* MgCl₂(s) (R-3m), etch reaction MgCl2(s) + 2 Hdmae(g) → Mg(dmae)2(g) + 2 HCl(g) (dmae = 2-dimethylaminoethoxide): HSE06-D3(BJ)//r²SCAN+rVV10 (remark: only r2SCAN+rVV10 has a lab check's verdict) overall reaction energy per atom removed 3.13 eV
* HZO (Pc), Ta–vacancy defect pair (Ta_Hf–V_O), ordered alloy, ground-state structure in each charge state: r2SCAN (remark: its two charges lie on unlike sites or axes; not checked against measurements) transition level above valence band (+3/+1) 2.76 eV, pressure coefficient of the transition level's height above the valence band (+3/+1) -16 meV/GPa, pressure coefficient of the transition level's depth below the conduction band (+3/+1) 29 meV/GPa
* CH₃ on Al/Ir-terminated IrAl(110) with 9.8 preadsorbed F atoms/nm², surface cell area 1.02 nm²: rev-vdW-DF2 (remark: this method missed its lab check on clean surfaces; the surface itself rearranges; the layer rearranges into a higher form than its reference, and a lower one may exist; an adsorbed state may be short-lived; the layer has a lower arrangement that the search missed; the search may have missed a lower arrangement of the layer; may include a further rebuilding of the surface) adsorption energy (negative if bound) -2.05 eV, change in adsorption energy from the clean surface (positive if weaker) 0.00 eV
* Cp-to-CHCHCHCHCH conversion on Ir(100) (both species adsorbed): RPBE//rev-vdW-DF2 (remark: not checked against measurements) reaction energy (each species adsorbed separately) 0.38 eV
* initially bare Al(111), then modified (added Cl: 10.9 per nm²), recoil ejection of Cl from the surface, kick along the outward normal to the Cl atom, which has 1 Cl-Al bond to the surface and is outermost, 0.83 nm² cell at 0 K: RPBE on r²SCAN geometries (remark: the same calculation in r2SCAN missed its lab check on differences between elements' cohesive energies) frozen-atom removal energy (to take neutral Cl far away with every atom frozen) 4.68 eV
* amorphous HfAl₂O₅ with one added K atom, EF at midgap: r²SCAN+rVV10 on r²SCAN geometries (remark: not checked against measurements; a learned potential made the glass) most stable charge state 1 e
* the reaction CH3OH* → CH3* + OH* on Mo(321) precovered with 2.7 CH2CHCH2 per nm², 1.11 nm² cell: rev-vdW-DF2 (remark: this method missed its lab check on clean surfaces' barriers; a structure isn't fully relaxed) activation barrier from the adsorbed reactant 0.79 eV, reverse activation barrier from the separately adsorbed products 2.84 eV, energy of the transition state less that on the clean surface, both relative to the gas 0.30 eV
* 4H-silicon carbide, Pb atom occupying a C lattice site, polytype 4H, site C_h, charge state 0: PBEsol (partly with r²SCAN force constants) + T-matrix (remark: not checked against measurements; from a small supercell, whose images affect the defect strongly) lowest resonant phonon-scattering frequency (sharp or broad, from the scattering phase shifts) 2.8 THz
* tetragonal perovskite PTO, Li interstitial defect: HSE06 (remark: a lower state may be missing; this method missed its lab check) highest stable charge 1 e, lowest stable charge 0.00 e
* diamond (carbon), substitutional Li dopant, charge 0, spin 3/2, about C3v symmetry, nucleus: C with 4 C at 1.53 to 1.55 Å, 5.3 Å from the atom with the most spin, mean of 3 alike: PBEsol on HSE06 geometries isotropic ¹³C hyperfine coupling a 7.52 MHz, axial ¹³C hyperfine coupling b (A∥ = a + 2b) 1.64 MHz, net spin on the atom (in its Voronoi cell) 0.035 electrons
* fluorinated α-Al2O3(0001), with 15.3 bridging F per nm², then modified (O replaced by 2 F: 4.4 per nm²), recoil ejection of AlF from the surface, kick along the outward normal to the group AlF as a whole with ligands that it shared with its neighbours, which has 5 Al-F and 1 F-Al bonds to the surface and whose Al lies 1.17 Å below the highest atom, 1.37 nm² cell at 0 K, one trajectory after a recoil of 10.09 eV, the departing fragment being the kicked atoms with any ligands that hung on them, less any that have broken away: r²SCAN molecular dynamics force pulling the departing fragment back (at 8.42 fs) 5.96 eV/Å, force pulling the departing fragment back (at 18.11 fs) 3.94 eV/Å, force pulling the departing fragment back (at 28.96 fs) 3.47 eV/Å, force pulling the departing fragment back (at 44.21 fs) 2.17 eV/Å, force pulling the departing fragment back (at 62.19 fs) 0.95 eV/Å, force pulling the departing fragment back (at 80.76 fs) 1.62 eV/Å
* near-interfacial O_i defect in an a-Al₂O₃/a-SiO₂ stack, 2.0 Å deep in the amorphous Al₂O₃ measured from interface #1, number of Al bonds 3 for charge +2 e and 4 for charge -2 e: HSE06 (remark: one site in one model) net spin moment (charge state -1) 1 μB, length of the O atom's shortest bond, to Al (charge state -1) 1.754 Å, intrinsic atomic orbital (IAO) charge of the O atom (charge state -1) -0.91 e, largest Hirshfeld spin of one atom, on O (charge state -1) 0.62 μB
* Si(111), with one H on each top Si atom, band of the rock of CH3 bonded to Si (mixed with the antisymmetric Si-C stretch of CH3 bonded to Si; the lower in wavenumber of 2 such; 2 modes per cell) at the reacting site after the step Si-H* + SiMe3(NMe2) → Si-SiMe3* + HNMe2, 1.2 nm² cell: r²SCAN+rVV10 (remark: the product may have lower forms) share of the named motion in the band 51 %
* copper (Fm-3m), brittle cleavage along a (111) sheet of In solutes occupying Cu lattice sites, 1 In per 2 primitive in-plane unit cells (planar density 9.04 × 10¹⁴ cm⁻²), electrically neutral cell, fracture plane between layers initially 2.06 Å apart: r²SCAN+rVV10 on r²SCAN geometries (remark: not checked against measurements) relaxed work of separation (both faces together) 1.935 J/m²
* Au_6 on clean RuAl(110), lowest-energy 3D or upright configuration: PBEsol shortest Au-Au distance within the cluster 2.74 Å, shortest distance to a surface Al atom 2.53 Å, net Bader charge on the cluster -2.24 e, net Hirshfeld spin moment on the cluster 0.0 μB, adhesion energy against the free cluster frozen in this shape (positive if bound) 11.08 eV
* single gold adatom at an A-type step, with its square microfacet, on Zn(0001): PBEsol (remark: the same calculation in r2SCAN+rVV10 missed its lab check on metal adatoms) adsorption energy at the step's foot, from the free atom (negative if bound) -3.828 eV
* reduced-density amorphous InGaZnO₄ (ρ = 5.53 g cm⁻³), O atom (neighbours Ga at 1.82 Å (which has 4 O), In at 2.04 Å (5 O), In at 2.26 Å (4 O); 3.21 Å from the defect) at an O vacancy (charge 0; the missing O was bonded to 2 In and 1 Ga; nearest metals In at 1.9 Å, In at 2.0 Å, Ga at 2.9 Å, Zn at 3.9 Å and Zn at 4.0 Å), broadened by 1 eV, energy scale aligned to the experimental peak of ZnO: r²SCAN with half a core hole (remark: not checked against measurements; a learned potential made the glass) peak cross-section of the O K-edge absorption (1st of 3 peaks) 0.97 Mb, peak cross-section of the O K-edge absorption (2nd of 3 peaks) 0.95 Mb, peak cross-section of the O K-edge absorption (3rd of 3 peaks) 0.46 Mb
* cyclopentadienyldicarbonylcobalt(I) on bare Ta(110), non-dissociative adsorption, θ = 0.81 nm⁻²: rev-vdW-DF2 shortest bond from adsorbate C to surface Ta 2.13 Å
* amorphous Ga-Zn mixed oxide with a molar Ga-to-Zn ratio of 1:5, Zn atom (neighbours O at 1.92, 2.05 and 2.12 Å; H at 1.63 Å; nearest metal Zn at 2.95 Å; 1.63 Å from the defect) at an O vacancy holding one H (charge +1; as H on metal; the missing O was bonded to 4 Zn; nearest metals Zn at 1.8 Å, Zn at 1.9 Å, Zn at 2.6 Å, Zn at 2.7 Å and Zn at 3.1 Å): LAK on r²SCAN geometries (remark: such values missed their lab check; a learned potential made the glass) quadrupole coupling C_Q of ⁶⁷Zn 22.8 MHz, field-gradient asymmetry η 0.75
* reaction Rh(EtCp)* + H* → Rh* + EtCpH* on Rh(100), EtCpH: 1-ethylcyclopentadiene: harmonic transition-state theory on rev-vdW-DF2 (remark: this method missed its lab check on barriers; the path may rise further; only an estimate, as no saddle converged) log10 of the forward rate constant in s⁻¹ (200 °C, per site at unit coverages) -9.2, log10 of the forward rate constant in s⁻¹ (300 °C, per site at unit coverages) -5.7, log10 of the forward rate constant in s⁻¹ (400 °C, per site at unit coverages) -3.2, log10 of the backward rate constant in s⁻¹ (300 °C, per site at unit coverages) -0.1
* Al₀.₇₅Sc₀.₂₅N in the zinc blende structure with titanium occupying 8.33% of the cation sites and carbon 8.33% of the anion sites, unstressed, disorder represented by a single Al₃₂Sc₁₂Ti₄C₄N₄₄ quasirandom cell: r²SCAN+rVV10 (remark: the same calculation in HSE06 missed its lab check) theoretical band gap (counting any defect levels) 2.41 eV
* (110) facet of CuCl, reaction Cu* + SMe2(g) → Cu(SMe2)* at a top Cu atom (originally bonded to 3 Cl), 1.60 nm² surface cell: RPBE//r²SCAN+rVV10 (remark: not checked against measurements; the whole slab distorted, so it may not be the real surface) reaction energy of the ligand's uptake -0.28 eV
* Ta2C (P-3m1), Pt migration by the interstitial mechanism: r2SCAN Bader charge of Pt (at the transition state) -1.94 e, magnetic moment of Pt (at the transition state) 0 μB, relaxation volume (at the transition state) 24.6 Å³, shortest Pt-Ta distance (at the transition state) 2.36 Å
* adsorbed CH₂NCCH on θ-CuAl₂(101) with mixed Al/Cu termination: detailed balance with unit sticking on rev-vdW-DF2 (remark: this method missed its lab check on binding energies) log10 of the desorption rate constant in s⁻¹ (200 °C) -8.4, log10 of the desorption rate constant in s⁻¹ (300 °C) -3.7, log10 of the desorption rate constant in s⁻¹ (400 °C) -0.4
* alpha-quartz silicon dioxide, S–vacancy defect pair (S_O–V_O), spin-1/2 center with charge +1 and roughly C1 symmetry: DD-PBE0 on HSE06 geometries (remark: this charge is never the stable one) net spin on all the O atoms 0.20 electrons, net spin on all the S atoms 0.10 electrons, net spin on all the Si atoms 0.70 electrons
* the reaction SiH3CH3* → SiH2CH3* + H* on Si-terminated tetragonal WSi2(112) precovered with 14.5 Si per nm², 1.24 nm² cell: harmonic transition-state theory on rev-vdW-DF2 (remark: this method missed its lab check on clean surfaces' barriers; the surface itself rearranges; the layer rearranges into a lower form than its reference; the search may have missed a lower arrangement of the layer) log10 of the reaction probability per collision from the gas (300 °C) -1.9
* amorphous Si₂N₂O with NH₂, OH and NH surface densities of 1.7, 3.4 and 3.4 nm⁻², respectively, etch step (*O)Si(OH)3 + H2O(g) → *OH + Si(OH)4(g) (H2O breaking the last Si-O back bond; once the site has reacted with 2 H2O), initial coordination shell of the reacting Si: 4 O at 1.62, 1.63, 1.63 and 1.68 Å, scissile bond 1.68 Å, supercell area 1.18 nm²: HSE06-D3(BJ)//r²SCAN+rVV10 (remark: one patch of a glass that a learned potential made; one site of one small amorphous model; the surface is metastable, as it has a lower form) theoretical gap of the thin slab with its surface states (before the step) 5.09 eV, highest occupied level of the slab (before the step, relative to vacuum) -6.14 eV, lowest unoccupied level of the slab (before the step, relative to vacuum) -1.05 eV, theoretical gap of the thin slab with its surface states (at the transition state) 4.96 eV
* amorphous Ga-Zn mixed oxide with a molar Ga-to-Zn ratio of 2:1, Zn atom (bonded to 4 O; 3.69 Å from the defect) at an O vacancy (charge 0; the missing O was bonded to 2 Ga and 1 Zn; nearest metals Ga at 1.5 Å, Ga at 1.6 Å, Zn at 1.6 Å, Zn at 3.7 Å and Ga at 3.8 Å): HSE06 on r²SCAN geometries (remark: such values missed their lab check; a learned potential made the glass) quadrupole coupling C_Q of ⁶⁷Zn 27.0 MHz
* hydroxylated monoclinic ZrO2(-111), with 4.5 bridging OH per nm², reaction O-AlEt2* + H2O → O-AlEt(OH)* + C2H6 (co-reactant's ligand exchange; following O-H* + AlEt3 → O-AlEt2* + C2H6; the grafted Al is bonded to two O of the surface), 1.33 nm² cell: transition-state theory on RPBE//r²SCAN+rVV10 (remark: r2SCAN+rVV10 missed its lab check on barriers; a higher saddle may lie on the way; a lower path may exist; the barrier may be largely the molecule's release from another site) log10 of the rate of crossing the barrier in s⁻¹ (from the gas at 1 Torr, per free site, 400 °C) -3.9, log10 of the rate constant of crossing the barrier in s⁻¹ (from the adsorbed state, 100 °C) -6.0, log10 of the rate constant of crossing the barrier in s⁻¹ (from the adsorbed state, 200 °C) -2.0, log10 of the rate constant of crossing the barrier in s⁻¹ (from the adsorbed state, 300 °C) 0.5, log10 of the rate constant of crossing the barrier in s⁻¹ (from the adsorbed state, 400 °C) 2.3
* an O vacancy with added H and F near the interface of amorphous Al2O3 on β-Ga2O3(-201), 1.1 Å into the β-Ga2O3 from interface 1: r2SCAN (remark: one site in one model; its depth differs with its charge; this method missed its lab check) O-H bond length (charge state +2) 0.971 Å, harmonic O-H stretch wavenumber (charge state +2) 3626 cm-1, anharmonic O-H stretch wavenumber (charge state +2) 3424 cm-1, harmonic O-D stretch wavenumber (charge state +2) 2639 cm-1, anharmonic O-D stretch wavenumber (charge state +2) 2532 cm-1
* amorphous In-Ga mixed oxide with a molar In-to-Ga ratio of 2:1, O atom (bonded to 2 In and 1 Ga; 3.93 Å from the defect) at interstitial H (charge +1; as a hydroxyl; nearest metals In at 2.4 Å, In at 2.4 Å, In at 3.0 Å, Ga at 3.1 Å and Ga at 3.1 Å): r2SCAN (remark: not checked against measurements; a learned potential made the glass; without the cell's charged background, about 0.2 eV higher per unit of positive charge; with the core hole its sign may differ) initial-state O 1s binding-energy shift (relative to its element's mean in the defect-free film) -0.42 eV, initial-state O 1s binding-energy shift (relative to the same atom without the defect) -0.02 eV
* BiSbTe₃ (P2/m), Nb atom occupying a Bi lattice site, atomically ordered alloy, each species in equilibrium with its pure elemental phase: r²SCAN+rVV10 with HSE06 band edges (remark: an unsure finite-size correction; not checked against measurements) formation energy with Fermi level in mid gap 0.15 eV, most stable charge with Fermi level in mid gap 1 e